Simulation summary

[PBEsol + Boltzmann transport with a constant relaxation time] BaPb (Cmcm), r2SCAN-optimized geometry with lattice parameters c < a < b (remark: the same calculation in r2SCAN missed its lab check on Hall coefficients for a constant mean free path; a component's sign depends on the scattering that is assumed; so anisotropic that a polycrystal's value can lie far from the mean): ordinary R_H (B ∥ a, B → 0, 295 K) = -21.2 ×10⁻¹⁰ m³/C, low-field ordinary Hall constant at 295 K for a field applied along the b direction (positive if hole-like) = -1.43 ×10⁻¹⁰ m³/C, weak-field ordinary Hall constant at 295 K for a c-axis field (positive if hole-like) = -20.4 ×10⁻¹⁰ m³/C, direction-averaged initial slope dρ_H/dB of the ordinary Hall resistivity at 295 K (negative if electron-like) = -14.4 ×10⁻¹⁰ m³/C
[LAK + Boltzmann transport with a constant relaxation time] Bi2GaLa (P6/mmm), relaxed using the r2SCAN functional (remark: the same calculation in r2SCAN missed its lab check on Hall coefficients for a constant mean free path; without dispersion, so weakly bound layers or chains may lie too far apart; a component's sign depends on the scattering that is assumed; so anisotropic that a polycrystal's value can lie far from the mean): ordinary R_H (B ∥ a, B → 0, 295 K) = -6.22 ×10⁻¹⁰ m³/C, weak-field ordinary Hall constant at 295 K for a c-axis field (positive if hole-like) = 18.4 ×10⁻¹⁰ m³/C, direction-averaged initial slope dρ_H/dB of the ordinary Hall resistivity at 295 K (negative if electron-like) = 1.99 ×10⁻¹⁰ m³/C
[r2SCAN + SOC + Boltzmann transport with a constant mean free path] Pt3Sb2 (Ibam), r2SCAN structure, axes c < a < b (remark: the same calculation in r2SCAN missed its lab check; the mean Hall coefficient's sign depends on the scattering that is assumed): ordinary R_H (B ∥ a, B → 0, 295 K) = -0.366 ×10⁻¹⁰ m³/C, low-field ordinary Hall constant at 295 K for a field applied along the b direction (positive if hole-like) = -0.106 ×10⁻¹⁰ m³/C, weak-field ordinary Hall constant at 295 K for a c-axis field (positive if hole-like) = -3.44 ×10⁻¹⁰ m³/C, direction-averaged initial slope dρ_H/dB of the ordinary Hall resistivity at 295 K (negative if electron-like) = -1.30 ×10⁻¹⁰ m³/C
[LAK + Boltzmann transport with a constant mean free path] Heusler Ni2NbGa (Fm-3m), r2SCAN structure (remark: the same calculation in r2SCAN missed its lab check; the lattice has imaginary phonons at 295 K in one or more functionals): ordinary Hall coefficient for ω_cτ ≪ 1 at 295 K (R_H < 0 for electrons) = 3.04 ×10⁻¹⁰ m³/C
[r2SCAN + SOC + Boltzmann transport with a constant relaxation time] Cu4S3Tl (P4/mmm), relaxed using the r2SCAN functional (remark: the same calculation in r2SCAN missed its lab check on Hall coefficients for a constant mean free path; so anisotropic that a polycrystal's value can lie far from the mean): ordinary R_H (B ∥ a, B → 0, 295 K) = 2.41 ×10⁻¹⁰ m³/C, weak-field ordinary Hall constant at 295 K for a c-axis field (positive if hole-like) = 4.66 ×10⁻¹⁰ m³/C, direction-averaged initial slope dρ_H/dB of the ordinary Hall resistivity at 295 K (negative if electron-like) = 3.16 ×10⁻¹⁰ m³/C
[r2SCAN + Boltzmann transport with a constant mean free path] B4Ta3 (Immm), r²SCAN geometry, a < b < c setting (remark: this method missed its lab check; a component's sign depends on the scattering that is assumed): ordinary R_H (B ∥ a, B → 0, 295 K) = -2.35 ×10⁻¹⁰ m³/C, low-field ordinary Hall constant at 295 K for a field applied along the b direction (positive if hole-like) = 0.077 ×10⁻¹⁰ m³/C, weak-field ordinary Hall constant at 295 K for a c-axis field (positive if hole-like) = -1.52 ×10⁻¹⁰ m³/C, direction-averaged initial slope dρ_H/dB of the ordinary Hall resistivity at 295 K (negative if electron-like) = -1.26 ×10⁻¹⁰ m³/C
[r2SCAN + SOC + Boltzmann transport with a constant mean free path] Au3K2 (Immm), r²SCAN geometry, a < b < c setting (remark: the same calculation in r2SCAN missed its lab check; a component's sign depends on the scattering that is assumed; so anisotropic that a polycrystal's value can lie far from the mean): ordinary R_H (B ∥ a, B → 0, 295 K) = -5.30 ×10⁻¹⁰ m³/C, low-field ordinary Hall constant at 295 K for a field applied along the b direction (positive if hole-like) = -5.33 ×10⁻¹⁰ m³/C, weak-field ordinary Hall constant at 295 K for a c-axis field (positive if hole-like) = 0.467 ×10⁻¹⁰ m³/C, direction-averaged initial slope dρ_H/dB of the ordinary Hall resistivity at 295 K (negative if electron-like) = -3.39 ×10⁻¹⁰ m³/C
[r2SCAN + Boltzmann transport with a constant mean free path] Sc5Sn3 (P6_3/mcm), relaxed using the r2SCAN functional (remark: this method missed its lab check; a component's sign depends on the scattering that is assumed): ordinary R_H (B ∥ a, B → 0, 295 K) = -5.35 ×10⁻¹⁰ m³/C, weak-field ordinary Hall constant at 295 K for a c-axis field (positive if hole-like) = -4.53 ×10⁻¹⁰ m³/C, direction-averaged initial slope dρ_H/dB of the ordinary Hall resistivity at 295 K (negative if electron-like) = -5.07 ×10⁻¹⁰ m³/C